Simulation summary

Compound & System & Theory & Remark & ε(+1/0) above the valence band of orthorhombic-phase HfO$_{2}$ [eV] & ε(0/-2) above the valence band of orthorhombic-phase HfO$_{2}$ [eV] \\
\hline
V_O near the orthorhombic HfO$_{2}$(100)/amorphous SiO$_{2}$ interface & depth 5.7 Å in o-HfO$_{2}$ (from interface 2), 3-fold Hf-coordinated site & HISS & one site in one model; the same calculation in HSE06 missed its lab check & 4.76 & 6.11 \\